r2SCAN gives tetragonal InZnTiHf (space group No. 99) (-1.2% biaxial strain in the (001) plane) a lowest optical phonon at the zone centre (negative if imaginary) of 92.77 cm⁻¹.
HSE06 gives monoclinic SnAg₂BaS₂Se₂ (space group No. 5) (+2% biaxial strain in the (001) plane) a lowest optical phonon at the zone centre (negative if imaginary) of 32.14 cm⁻¹.